Task: estimate the PBEsol on HSE06 geometries result for Sn on Ga's site next to interstitial F in wurtzite GaN (P63mc) (charge +1, spin 1/2, about C1 symmetry, nucleus: Ga with 4 N at 1.95 to 1.96 Å, 2.68 Å from the atom with the most spin) (remark: the isotropic part lacks core polarization).
Answer: Fermi contact term for ⁶⁹Ga -15.0 MHz and dipolar hyperfine coupling T(⁶⁹Ga) (A∥ = A_iso + 2T) 0.90 MHz